First-principles data

At the DFT-r2SCAN level, the rubidium calcium vanadium oxide RbCaVO<sub>4</sub> (P2<sub>1</sub>/m) shows a computed E<sub>g</sub> of 4.4 eV.

According to DFT-HSE06, LiZnBe<sub>2</sub>AlS<sub>5</sub> (Cmc2<sub>1</sub>) has a computed E<sub>g</sub> of 4.2 eV.

At the r2SCAN+rVV10 level, the potassium iridium boride KIr<sub>2</sub>B<sub>2</sub> (I4/mmm) shows a computed E<sub>g</sub> of 0.0 eV.

At the DD-r2SCANH with spin-orbit coupling level, the zinc beryllium selenide ZnBe<sub>4</sub>Se<sub>5</sub> (C2) shows a computed E<sub>g</sub> of 3.9 eV.

At the DD-RSH-CAM level, K2S2O7 (C2/c) shows a computed E<sub>g</sub> of 10.9 eV.

At the DFT-HSE06 level, AlGeTaO6 (Pbcn) shows a computed E<sub>g</sub> of 4.7 eV.

At the HSE06+D3 level, As<sub>15</sub>Te<sub>2</sub>S<sub>16</sub>Br<sub>15</sub> (P1) shows a computed E<sub>g</sub> of 2.2 eV.

At the DFT-r2SCAN level, the strontium lead oxide Sr<sub>6</sub>Pb<sub>2</sub>O (Fm-3m) shows a computed E<sub>g</sub> of 0.3 eV.